Compound  Space group  Theory  Result
Y6Au2Zn  Immm  r2SCAN meta-GGA  DOS at E_F with SOC 0.82 per eV per atom
MnSbF2  R-3m  r²SCAN+U+rVV10  DOS at E_F with SOC 0.23 per eV per atom
Se2 Sn2 Te1  Immm  r²SCAN+rVV10  DOS at E_F with SOC 0.35 per eV per atom
Mn1 Sc1 W1  Imma  r2SCAN meta-GGA  DOS at E_F with SOC 0.81 per eV per atom; E_coh with spin-orbit coupling 4.89 eV/atom
SrLa4Te5  I4/mmm  r²SCAN+rVV10  DOS at E_F with SOC 0.61 per eV per atom
Ru3 Sn6 Sr1  Cmcm  r2SCAN meta-GGA  DOS at E_F with SOC 0.43 per eV per atom
Au4 Bi1 Ca2 Ga3  P-4m2  r2SCAN meta-GGA  DOS at E_F with SOC 0.43 per eV per atom
LaPt4Al  Cmmm  r2SCAN meta-GGA  DOS at E_F with SOC 0.29 per eV per atom; E_coh with spin-orbit coupling 5.73 eV/atom